formula & case & functional & remark & result \\
\hline
slab model of the tetragonal HfO$_{2}$ (101) surface (P42/nmc, free-standing, 6 cation layers) & indexed on a 3.6 × 3.6 × 5.2 Å cell, with 2 H2O taken up on each face, doped with 1 Ti for Hf per 45 Å² cell, dopants in the outermost cation layer at the face with the lower vacuum level before doping & PBEsol on r²SCAN+rVV10 geometries & not checked against measurements; includes the doped film's leaving its phase & dopant solution energy (rutile TiO$_{2}$ consumed, monoclinic HfO$_{2}$ formed) -0.320 eV per Ti \\
a free-standing (111) film of 6 cation layers cut from monoclinic (P21/c) ZrO2 & bare, doped with 1 Ti for Zr per 49 Å² cell, dopants in the second cation layer & one-shot HSE06 on r²SCAN+rVV10 orbitals and geometries & not checked against measurements & dopant solution energy (rutile TiO$_{2}$ consumed, monoclinic ZrO$_{2}$ formed) 0.230 eV per Ti \\